DFT results

DFT (r2SCAN) run on (0001) Zr5AlSn3 surface (P63/mcm, #193), Zr2Al termination above Zr3Sn3 finished: work function Φ = 3.3 eV
DFT (r2SCAN) run on (001) Eu8In3 surface (P-1, #2), 2 Eu termination above Eu and, on the other side, 3 Eu termination above In finished: avg. surface energy γs = 0.60 J/m^2, mean surface stress (fxx + fyy)/2 (tension positive) = 0.5 N/m
r2SCAN with HSE06 band edges run on ordered ZnSe0.75S0.25 (P-43m, #215), antisite sulfur on the zinc sublattice (S_Zn) finished: trap level Et − Ev (2+/+) = 0.02 eV, trap depth Ec − Et (2+/+) = 2.56 eV, trap level Et − Ev (+/0) = 0.46 eV, donor ionization energy (+/0) = 2.12 eV, acceptor ionization energy (0/-) = 1.70 eV, trap depth Ec − Et (0/-) = 0.88 eV
DFT (r2SCAN) run on LaCu13 (Fm-3c), (110) surface, ending in half a plane of LaCu over Cu finished: surface energy per unit area = 1.6 J/m^2
r2SCAN+rVV10 with HSE06 band edges run on alpha-GeS, Sm on Ge's site, in the growth that favours it most (remark: further charges may be stable) finished: midgap formation energy = 1.10 eV
r2SCAN with HSE06 band edges run on α-magnesium pyrovanadate, vanadium monovacancy (v_V), crystallographic site 4e at (0.36, 0.74, 0.03), synthesis conditions most favoring the defect (remark: further charges may be stable) finished: midgap formation energy = 4.98 eV
DFT (r2SCAN) run on (10-11) Ti2W5 surface (R-3m, #166), Ti termination above W finished: work function Φ = 3.8 eV
r2SCAN+rVV10 run on Hg0.633Ti0.367Se (P1, #1), random alloy (remark: The cell didn't keep the structure that is given, since its atoms moved up to 3.6 Å from their sites and it was strained by 6%, so its values are those of a distorted form) finished: mean magnitude of ms(Ti) inside atomic spheres = 0.31 μB
r2SCAN with HSE06 band edges run on MgZn2O3 (Imm2, #44), native zinc interstitial (Zn_i) (remark: further charges may be stable) finished: number of unpaired spins in charge state +2 = 0.00, number of unpaired spins in charge state +1 = 1
r2SCAN with HSE06 band edges run on Ba4Zr3O10 (I4/mmm, #139), aluminum on the zirconium site (Al_Zr), atomic position 4e: 0, 0, 0.14 (remark: further charges may be stable) finished: number of unpaired spins in charge state 0 = 1, number of unpaired spins in charge state -1 = 0.00
r2SCAN+rVV10 with HSE06 band edges run on Ag2CdSnS4 (Pc), Al on Sn's site (remark: further charges may be stable) finished: number of unpaired spins in charge state 0 = 1, number of unpaired spins in charge state -1 = 0.00
r2SCAN+U run on Ni2Si0.25Ge0.75O4 (Fd-3m, #227), random alloy finished: average volume per atom = 10 Å³/atom
DFT (r2SCAN) run on GaTa4Se8 (F-43m), (110) surface, ending in 2 Se over Ta finished: Δz of surface Se (positive away from the slab center) = 0.04 Å
DFT (r2SCAN) run on (0001) eitelite Na2Mg(CO3)2 surface, Na termination above CO3, from the bulk band edges finished: EA = -0.1 eV
r2SCAN+rVV10 run on PrSbTe (P4/nmm), (100) surface, ending in PrSbTe over PrSbTe finished: mean of the two principal surface stresses (tension positive) = 0.6 N/m
r2SCAN with HSE06 band edges run on monoclinic rubidium tantalate, tungsten on the tantalum site (W_Ta), lattice site 4i, frac. coords [0.26, 0, 0.7] finished: number of unpaired spins in charge state +1 = 0.00, number of unpaired spins in charge state 0 = 1, number of unpaired spins in charge state -1 = 0.00
r2SCAN+rVV10 with HSE06 band edges run on Tl3BSe3 (P21/m), Tl on Se's site, site 2e at 0.31 0.25 0.55 (remark: further charges may be stable) finished: number of unpaired spins in charge state +3 = 0.00, number of unpaired spins in charge state +1 = 0.00, number of unpaired spins in charge state 0 = 1
DFT (r2SCAN) run on keatite (silicon dioxide), (100)-oriented surface, O termination above Si and O finished: surface energy per unit area = 2.1 J/m^2 [measured: SiO2 (phase not stated): mean surface energy 0.287 J/m² (surface free energy in vacuo)]
r2SCAN+rVV10 run on ZnSn0.25Si0.75As2 (I-42d), random alloy finished: average volume per atom = 22 Å³/atom
DFT (r2SCAN) run on BaIn2O4 (P21/c, #14), neutral oxygen monovacancy (V_O), 4e site (0.28, 0.2, 0.82), under O-rich conditions finished: defect formation energy = 3.6 eV
PBE0 run on hexagonal lanthana (P-3m1, #164), vacancy-hydrogen pair (V_O–H_i) (remark: the atom fills the vacancy) finished: association energy (V_O (q = +2) + H_i (q = -1) ⇌ (V_O–H_i) (q = +1), positive if bound) = 1.71 eV
DFT (r2SCAN) run on Heusler Pd2HfSn (Fm-3m), neutral Pd vacancy, Pd-rich finished: defect formation energy = 1.0 eV
DFT (r2SCAN) run on (110) SrRh2F11 surface (I4/mcm, #140), F (out of Rh2F4) termination above RhF4 finished: work function Φ = 7.4 eV
DFT (r2SCAN) run on (210) cubic lead magnesium tungstate surface, half a layer of Pb2O2 termination above MgWO4 finished: surface energy per unit area = 0.8 J/m^2
r2SCAN with HSE06 band edges run on K3VO3S (P21/m, #11), nitrogen on the sulfur site (N_S) finished: zero-phonon line energy E_ZPL for capture of a hole by the defect with charge -1 = 2.21 eV, reorganisation energy λ for hole capture by a centre of charge -1 = 0.94 eV, average phonon energy ⟨ħω⟩ for hole trapping at a defect of charge -1 = 68 meV, lower bound on the HR factor for hole capture at charge -1 = 14.0, classical activation energy for non-radiative capture of a hole by the defect with charge -1 = 0.43 eV, peak photon energy emitted if hole capture by the -1 charge state is radiative = 1.27 eV
hybrid DFT (HSE06) run on beta-gallium(III) oxide, aluminum-nitrogen pair (Al_Ga–N_O) finished: association energy (EF at midgap, positive if bound) = -0.11 eV, association energy (EF at the CBM, positive if bound) = -0.17 eV, association energy (neutral defects, positive if bound) = -0.11 eV
r2SCAN+rVV10 run on rock-salt SnTe (Fm-3m), dilute Sb solute (remark: it replaces Te; with a chemical potential of -0.57 eV for the replaced atom) finished: ΔH_sol (elemental solute reference) = 0.10 eV
DFT (r2SCAN) run on cubic BaF2 (Fm-3m), (110) surface, ending in half a plane of BaF2 over BaF2, from the bulk band edges finished: EA = -0.1 eV
DFT (r2SCAN) run on niobium metal (Im-3m, #229), migration of the In_Nb–V_Nb pair, bcc finished: migration barrier in all three dimensions = 0.66 eV, highest transition-state energy among solute hops = 0.56 eV, Qd = 3.14 eV, vacancy formation energy E_f = 2.82 eV, solute–vacancy pair binding energy (negative = repulsive) = 0.35 eV
r2SCAN with HSE06 band edges run on In3PO4 (P63), interstitial O, in the growth that favours it most (remark: further charges may be stable) finished: midgap formation energy = 1.55 eV
hybrid DFT (HSE06) run on ZnBeSi2N4 (I-4), interstitial H finished: trap level Et − Ev (+/-) = 3.65 eV, trap depth Ec − Et (+/-) = 1.13 eV
DFT (r2SCAN) run on (11-1) baddeleyite-type niobium oxynitride surface, O termination above N finished: Δz of surface O (positive away from the slab center) = -0.09 Å